Simulation summary

Crystal & Symmetry & System & Functional & Remark & Result & experimental value \\
\hline
GeSi2N4 & I-42d & - & HSE06@PBE & - & calculated largest eigenvalue gap in the neighborhood of the Fermi level 4.609 eV; calculated occupied-unoccupied gap 4.609 eV & - \\
YSc3AlInAs6 & Pmm2 & - & DFT-LDA & - & N(E) within ~0.4 eV of EF 0.253 states/eV per atom & - \\
yttrium orthoaluminate & Imma & - & optB86b-vdW & doubtful: it includes the strain energy of another functional's geometry & enthalpy of formation -3.60 eV per atom & YAlO3 (perovskite, Pnma): formation enthalpy -1813.4 kJ/mol (298 K) \\
LiSbTe2 & R-3m & Sb_Te⁰, under -1% of biaxial strain in the (0001) plane (on the ordered crystal's own axes), 28-atom cell, from the pure elements & r²SCAN & doubtful: it includes the strain energy of another functional's geometry & E_f 0.99 eV & - \\
β-zinc pyrovanadate (110) & C2/m & 10.1 Å film & HSE & - & calculated minimum vertical band gap 3.972 eV & - \\
MnNi2 & - & (110)-oriented film, about 8 Å thick, with Li for the outermost Ni & GGA-PBE & - & avg. NN distance rNN 2.466 Å; thickness between the outermost atoms 5.780 Å; dNN between a substituted site and the rest of the film 2.537 Å & - \\
WMo3TeS7 & Pm & - & DFT-LDA & - & N(E) within ~0.4 eV of EF 0.326 states/eV per atom & - \\
MgPb (11-20) & R-3m & 3.6 Å film & GGA-PBE & - & surface energy σ 0.47 J m-2 & - \\
PtPdCo2SiGe3 & Pm & - & GGA-PBE & - & volumetric mass density 9.488 g/cm3; avg. NN distance rNN 2.381 Å; a 5.408 Å; b 3.527 Å; c-axis lattice parameter 6.106 Å; lattice parameter β (conventional cell) 90.62 degrees & - \\
arsenic telluride & C2/m & ultrathin sheet, 1 layer & PBE+D3(BJ) & - & energy of cleavage 0.56 J m-2 & - \\
AlInN2 & P-4m2 & - & HSE06+D3(BJ) & - & calculated E_gap 2.29 eV & Al0.5In0.5N (alloy, wurtzite, P63mc): optical gap 2.56 eV (film, sputtered on sapphire, degenerate n-type 10^20-10^21 cm-3, Burstein-Moss shifted) \\
NbIrSi (001) & Pnma & 7.3 Å film & PET-OMat-S (machine-learned potential) & - & surface energy σ 2.63 J m-2 & - \\
Al3GaO6 & R3 & - & GGA-PBE & doubtful: it includes the strain energy of another functional's geometry & enthalpy of formation -2.67 eV per atom & - \\
wolframite-type ScNbO4 & P2/c & (001) surface, 10.1 Å film & MACE-MPA-0 (machine-learned potential) & - & surface energy σ 1.10 J m-2 & - \\
Ba2TiSnO6 & Amm2 & F_O (next to 1 Sn and 1 Ti), 8.33% F & DFT-LDA & - & calculated largest eigenvalue gap in the neighborhood of the Fermi level 1.347 eV; calculated occupied-unoccupied gap 0.000 eV & - \\
diamond cubic silicon (001) & Fd-3m & 4.1 Å film, hydrogen-capped & DFT-LDA & - & ionization potential 5.68 eV & - \\